Computed values

FeCo2B (Pnma, #62) / r2SCAN, from the optical spectrum / plasma frequency of the conduction electrons: 3.34 eV
Ag5Al3 (Amm2, #38) / r2SCAN, from the optical spectrum / plasma frequency of the conduction electrons: 7.09 eV
γ-molybdenum monocarbide / r2SCAN, from the optical spectrum / plasma frequency of the conduction electrons: 4.17 eV
ThNiAl (P-62m, #189) / r2SCAN, from the optical spectrum / plasma frequency of the conduction electrons: 2.76 eV
Pd3Ge4 (R-3m) / r2SCAN+rVV10, from the optical spectrum / plasma frequency of the conduction electrons: 6.40 eV
Sr2Au3As (Imm2) / r2SCAN+rVV10, from the optical spectrum / plasma frequency of the conduction electrons: 3.65 eV
Ba8Pt5 (Amm2, #38) / r2SCAN, from the optical spectrum / plasma frequency of the conduction electrons: 1.76 eV
Hf4ZnN2 (Cmcm, #63) / r2SCAN+rVV10, from the optical spectrum / plasma frequency of the conduction electrons: 3.63 eV